According to PBEsol, Ni₂In₂Ge (P3̄m1) has a ρ0λ within the basal plane of 12.70 10⁻¹⁶ Ω m², a ρλ figure of merit for c-axis transport of 30.50 10⁻¹⁶ Ω m², a νH of 0.326, a vL (polycrystal) of 4.542 km s⁻¹, a polycrystalline transverse sound velocity of 2.309 km s⁻¹ and a θD from the mean sound velocity of 305.3 K.
According to r²SCAN+rVV10, WPtNi (I4mm) has a ρ0λ within the basal plane of 6.432 10⁻¹⁶ Ω m² and a ρλ figure of merit for c-axis transport of 9.766 10⁻¹⁶ Ω m².
At the r²SCAN level, MoP (P-6m2) shows a ρ0λ within the basal plane of 13.19 10⁻¹⁶ Ω m² and a ρλ figure of merit for c-axis transport of 9.170 10⁻¹⁶ Ω m².
At the r²SCAN level, NbVN₂ (P3m1) shows a ρ0λ within the basal plane of 16.88 10⁻¹⁶ Ω m² and a ρλ figure of merit for c-axis transport of 16.40 10⁻¹⁶ Ω m².
According to PBEsol, PdCu (P-6m2) has a ρ0λ within the basal plane of 6.792 10⁻¹⁶ Ω m² and a ρλ figure of merit for c-axis transport of 11.47 10⁻¹⁶ Ω m².
According to r²SCAN, Ti2N (R-3m) has a ρ0λ within the basal plane of 10.49 10⁻¹⁶ Ω m² and a ρλ figure of merit for c-axis transport of 7.056 10⁻¹⁶ Ω m².
At the r²SCAN level, TaAg (P4/mmm) shows a ρ0λ within the basal plane of 5.440 10⁻¹⁶ Ω m² and a ρλ figure of merit for c-axis transport of 13.13 10⁻¹⁶ Ω m².
According to PBEsol, ScHfN₂ (P4/mmm) has a ρ0λ within the basal plane of 10.16 10⁻¹⁶ Ω m² and a ρλ figure of merit for c-axis transport of 10.68 10⁻¹⁶ Ω m².
At the r²SCAN level, Mo₂RuNi (P4/mmm) shows a ρ0λ within the basal plane of 7.552 10⁻¹⁶ Ω m² and a ρλ figure of merit for c-axis transport of 7.272 10⁻¹⁶ Ω m².
At the PBEsol level, Pt₂AgZn (P4/mmm) shows a ρ0λ within the basal plane of 8.423 10⁻¹⁶ Ω m², a ρλ figure of merit for c-axis transport of 11.11 10⁻¹⁶ Ω m², a νH of 0.358, a vL (polycrystal) of 4.196 km s⁻¹, a polycrystalline transverse sound velocity of 1.976 km s⁻¹ and a θD from the mean sound velocity of 269.4 K.
At the r²SCAN level, MgLaPdAg (R3m) shows a ρ0λ within the basal plane of 11.61 10⁻¹⁶ Ω m² and a ρλ figure of merit for c-axis transport of 30.48 10⁻¹⁶ Ω m².
According to r²SCAN, PdCu2 (I4/mmm) has a ρ0λ within the basal plane of 10.77 10⁻¹⁶ Ω m² and a ρλ figure of merit for c-axis transport of 8.913 10⁻¹⁶ Ω m².
According to r²SCAN, TiZn2Ga (P4/mmm) has a ρ0λ within the basal plane of 13.46 10⁻¹⁶ Ω m² and a ρλ figure of merit for c-axis transport of 17.58 10⁻¹⁶ Ω m².
At the r²SCAN+D3(BJ)-ATM level, VAgZn2 (P4/mmm) (on the lattice of VAgAl2) shows a ρ0λ within the basal plane of 11.88 10⁻¹⁶ Ω m² and a ρλ figure of merit for c-axis transport of 14.28 10⁻¹⁶ Ω m².
According to r²SCAN, LaIrPt (P6̄m2) has a ρ0λ within the basal plane of 66.52 10⁻¹⁶ Ω m² and a ρλ figure of merit for c-axis transport of 94.48 10⁻¹⁶ Ω m².
At the PBEsol level, InZr3 (I4/mmm) shows a ρ0λ within the basal plane of 10.21 10⁻¹⁶ Ω m² and a ρλ figure of merit for c-axis transport of 20.41 10⁻¹⁶ Ω m².